Crystal; Symmetry; Method; Result; experimental value
Zr6RuRhCu; I4cm; DFT-PBE; mean atomic volume 19.6 Å^3/atom; -
tetragonal indium(II) telluride; -; r2SCAN+rVV10; "volumetric mass density 6.28 g/cc; energy above the lowest-energy combination of other phases 67 meV atom⁻¹; atomisation energy per atom 2.95 eV per atom; total density of states (TDOS) at EF 0.02 per eV per atom"; density 6.29 g/cm³ (298 K)